{"compound": "dimerized Si(100) (2×1) with a single H chemisorbed on every dimer atom", "system": "one impact of a neutral 25 eV He atom, perpendicular incidence, target point 0.1 Å from the highest Si, line 0.58 Å from H lying 1.4 Å above the top and 0.10 Å from Si lying at the top, substrate at 0 K, snapshot at the projectile's force maximum", "method": "PBEsol on r²SCAN geometries", "remark": "not checked against measurements; one trajectory, not a mean", "potential energy with respect to the substrate at rest and the projectile at infinite separation [eV]": 12.29}
{"compound": "surface-fluorinated monoclinic HfO2(-111) (F areal density 18.3 nm⁻²)", "system": "one impact of a neutral 50 eV Ar atom, incident along the normal, on a line that passes 1.88 Å from F 1.8 Å above the top and 1.18 Å from F 1.2 Å above the top, slab at 0 K, at the moment of the greatest force on the projectile", "method": "RPBE on r²SCAN geometries", "remark": "not checked against measurements; one trajectory, not a mean", "potential energy with respect to the substrate at rest and the projectile at infinite separation [eV]": 19.83}
{"compound": "a-SiO2 bearing 4.1 Si–CH3 groups per nm²", "system": "one impact of a neutral 50 eV Ar atom, incident along the normal, on a line that passes 0.98 Å from H 1.2 Å above the top and 1.54 Å from H 1.4 Å above the top, slab at 0 K, at the moment of the greatest force on the projectile", "method": "r²SCAN+rVV10 on r²SCAN geometries", "remark": "not checked against measurements; one trajectory, not a mean; a learned potential made the glass", "potential energy with respect to the substrate at rest and the projectile at infinite separation [eV]": 10.23}
{"compound": "rearranged form of bare β-Si3N4(0001)", "system": "one impact of a neutral 35 eV Ar atom, incident along the normal, on a line that passes 1.78 Å from N 0.8 Å below the top and 0.46 Å from Si 1.9 Å below the top, slab at 0 K, at the moment of the greatest force on the projectile", "method": "DFT-r2SCAN", "remark": "not checked against measurements; one trajectory, not a mean", "potential energy with respect to the substrate at rest and the projectile at infinite separation [eV]": 19.07}